First-principles data

Formula	Symmetry	Case	Theory	Remark	Defect formation enthalpy ΔH_f [eV]
Ga3Al3NAs5	Pm, no. 6	N_Ga× (site 1 of 3), 24-atom supercell, elemental reference states	DFT (r2SCAN)	-	4.31
PdSe	R3m, no. 160	V_Se×, 30-atom cell, Se-rich growth conditions	DFT (r2SCAN)	-	1.54
CuF3	Im-3, no. 204	Cu_i×, 32-atom cell, F-rich growth conditions	DFT (r2SCAN)	doubtful	3.03
CsSc3Cu2Te6	C2/m, no. 12	Sc_Te× (next to 3 Cu and 2 Sc), 36-atom supercell, elemental reference states	DFT (LDA)	doubtful: it includes the strain energy of another functional's geometry	3.38
AgCuAsO4	I-4, no. 82	Ag_Cu×, 28-atom supercell, elemental reference states	DFT (r2SCAN)	-	1.37
CaPd4Al6	P-6m2, no. 187	Pd_i×, 33-atom supercell, elemental reference states	DFT (r2SCAN)	-	0.34
MgPt5Sn	P4/mmm, no. 123	Pt_Mg×, 28-atom supercell, elemental reference states	DFT (r2SCAN)	-	2.63
Sc3ZrO	Pm-3m, no. 221	V_Zr×, 40-atom supercell, elemental reference states	PET-OMAD-S (machine-learned potential)	-	1.05
MgSnIn4Se8	R3m, no. 160	V_Se× (next to 3 In and 1 Sn), 28-atom supercell, elemental reference states	hybrid DFT (HSE06)	doubtful: it includes the strain energy of another functional's geometry	0.76
LaSc2Ga2	I4/mmm, no. 139	Ga_La×, 25-atom supercell, elemental reference states	DFT (r2SCAN)	-	3.54
SiP	-	V_Si× in a sheet, 64-atom cell, P-rich growth conditions	PET-OMAD-S (machine-learned potential)	-	1.25
FePd7	Fm-3m, no. 225	N_i×, 32-atom cell, Fe-rich growth conditions	MS-PBEl	doubtful: it includes the strain energy of another functional's geometry	-2.73
LaTa3O9	Pnma, no. 62	V_O× (site 4 of 6), 52-atom supercell, elemental reference states	optB88-vdW	doubtful: it includes the strain energy of another functional's geometry	5.81
Zn7S4Te3	R3m, no. 160	V_Zn× (site 3 of 7), 42-atom supercell, elemental reference states	r²SCAN+rVV10	-	3.85
KInP	C2/m	neutral Li interstitial, 36-atom cell, from the pure elements	r²SCAN+D4	doubtful: it includes the strain energy of another functional's geometry	0.82
Ca2NiC2	P-3m1	neutral C vacancy, 30-atom cell, from the pure elements	r²SCAN+rVV10	doubtful	1.82